{"formula": "Pd atom occupying an Ta site in amorphous TaN", "case": "site-averaged", "xc": "DFT (r2SCAN)", "remark": "not checked against measurements; a learned potential made the glass; some hops differ from the host atom's; some hops end in hardly any well; only 2 sites gave a value; sites were chosen for an easy hop of the host's atom", "excess activation energy of vacancy-mediated hopping over Ta's own (hop barrier difference less vacancy binding) [eV]": -1.83}